Simulation summary

r²SCAN gives Pb substituting for Al in V3Al2C (P4132) (1 in 8) a density of states within about 0.4 eV of the Fermi level of 0.528 states/eV per atom. BLYP gives hexagonal Ir3Ti5 (P63/mcm) a density of states within about 0.4 eV of the Fermi level of 1.069 states/eV per atom.